Calculated properties

[HISS] C₆H₇NTe₃ [P2₁/m]: theoretical band gap = 1.01 eV
[GLLB-SC] HgZn4SeTe4 [Cm], at 3 GPa: theoretical band gap = 1.14 eV
[DFT (LDA)] FeCo [Pnma], on the lattice of TiCo: theoretical band gap = 0.00 eV; vs experimental value: unstrained FeCo (phase not stated): band gap = 0 eV (metallic, no gap)
[DFT-PBEsol] Nb₃AlN₂ [P6₃/mmc]: theoretical band gap = 0.00 eV
[DFT-HSE06] C6H6Cl6FeO9Ru2 [P-1], at 0.5 GPa: theoretical band gap = 3.19 eV
[DFT-PBEsol] Hf4AlC2Te [P-6m2]: theoretical band gap = 0.00 eV
[MS2] Ga3AlN3P [R3m]: theoretical band gap = 0.27 eV
[HSE06+D3] WCl₃Br [C2/m], at 1 GPa: theoretical band gap = 1.13 eV
[PBEsol+DMFT] Ni4Sn3Sb [Pmm2]: theoretical band gap = 0.00 eV
[DFT-r2SCAN] CaY₂Pt₃ [P4/mmm], on the lattice of CaSc2Pt3: theoretical band gap = 0.00 eV
[BLYP+D3] C4H5N3O2 [P1], at 4 GPa: theoretical band gap = 1.90 eV
[TM] Ga₃Al₅P₇As [R3m], +1.5% biaxial strain in the (0001) plane: theoretical band gap = 1.50 eV
[DFT (LDA)] Ca₂RhZnO₆ [C2/m], at 5 GPa: theoretical band gap = 0.00 eV
[DFT-PBEsol] W₂MoCo₂Ni₇ [C2/m]: theoretical band gap = 0.00 eV
[LDA (VWN)] GeSc₂Se₄, nanosheet: theoretical band gap = 0.26 eV
[AM05] Ti₈CoZn₃ [P4/mmm]: theoretical band gap = 0.00 eV
[DFT-HSE06] indium monofluoride [Fm-3m]: theoretical band gap = 1.57 eV
[DFT-HSE06] VIn₂AlO₆ [R3]: theoretical band gap = 2.36 eV
[HSE06+D3(BJ)] C₈H₉NOTe [P-1], at 1.5 GPa: theoretical band gap = 3.36 eV
[DFT-HSE06] Ba₂SrCl₆ [P-62m], on the lattice of Ba2SrBr6: theoretical band gap = 5.65 eV
[DFT-HSE06] Ag₅Al [Cmmm]: theoretical band gap = 0.00 eV
[DFT-HSE06] ordered Al₀.₅Ga₀.₅N [R-3m]: theoretical band gap = 3.80 eV
[BEEF-vdW] VFe2B4 [Immm]: theoretical band gap = 0.00 eV
[HSE06+D3] beta-acetonitrile (MeCN): theoretical band gap = 8.22 eV